Simulation summary

α-quartz SiO2(10-10) at 7.6 vicinal silanol groups/nm², etch step (*O)SiF3 + H2O(g) → *OH + SiF3(OH)(g) (H2O breaking the last Si-O back bond; once the site has reacted with 2 HF), 1.31 nm² supercell; rev-vdW-DF2//r²SCAN+rVV10 (remark: r2SCAN+rVV10 missed its lab check on barriers); activation barrier (from the adsorbed state) 1.20 eV; transition-state energy (relative to the separated reactants) 0.51 eV; reverse barrier (from the adsorbed products) 1.19 eV
Ge(100)-(2×1), with one I on each dimer atom, etch step (*Ge)2(*GeI)GeI + I2(g) → (*Ge)(*GeI)GeI2 + *GeI (I2 breaking the Ge-Ge back bond), 1.28 nm² cell; HSE06-D3(BJ)//r²SCAN+rVV10 (remark: r2SCAN+rVV10 missed its lab check on barriers; a barrierless path may exist; a higher saddle may lie on the way; a lower path may exist; its electronic state is in doubt; the saddle may be that of another motion); activation barrier (from the adsorbed state) 1.93 eV; transition-state energy (relative to the separated reactants) 1.49 eV; reverse barrier 0.56 eV; overall barrier (largest rise from any state to a later one) 1.93 eV
Si(100)-(2×1):H (one H per dimer atom), reaction Si-H* + LaCp3 → Si-La(C5H5)2* + CpH (ligand exchange on a hydrogen-ended surface), 1.18 nm² surface cell; rev-vdW-DF2//r²SCAN+rVV10 (remark: not checked against measurements); activation barrier (from the adsorbed state) 0.99 eV; transition-state energy (relative to the separated reactants) 0.23 eV; reverse barrier (from the adsorbed products) 0.02 eV; overall barrier (largest rise from any state to a later one, desorption included) 1.70 eV